Compound & Space group & Case & Method & Result \\
\hline
ZrGe & Pnma & (210) surface & RPBE & ΔE_ads of undissociated H₂O at the RPBE level -0.56 eV \\
SrLaNi8B2 & P6/mmm & (11-20) surface, no spin & LDA & γ_surf 2.1 J m-2 \\